DFT results

| compound | space group | method | remark | energy relative to the composition-weighted average of NaInTe₂ and LiInTe₂ in their I4/mcm forms [meV/atom] |
|---|---|---|---|---|
| ordered Na₀.₅Li₀.₅InTe₂ | I422 | PET-MAD-S 1.6 (machine-learned potential) | doubtful: the cell and its end members may not have kept one structure | 2.904 |